{"formula": "monoclinic F5 Li1 O1 Te1", "sg": "No. 12", "xc": "DFT-HSE06", "calculated direct band gap [eV]": 5.42, "bandgap calculated with spin–orbit coupling (SOC) [eV]": 5.43}
{"formula": "K2SnMo2O8", "sg": "R3m", "xc": "DFT-HSE06", "calculated direct band gap [eV]": 3.69, "bandgap calculated with spin–orbit coupling (SOC) [eV]": 3.61, "mass density [g/cm³]": 3.89, "signed distance to the hull of all other phases (positive above) [meV per atom]": 57}
{"formula": "monoclinic Fe1 Ge4 In2 Ir3 Sr1", "sg": "No. 8", "xc": "DFT-r2SCAN", "calculated direct band gap [eV]": 0.30}
{"formula": "SrLaAlO4", "sg": "I4mm", "xc": "DFT-r2SCAN", "calculated direct band gap [eV]": 3.73}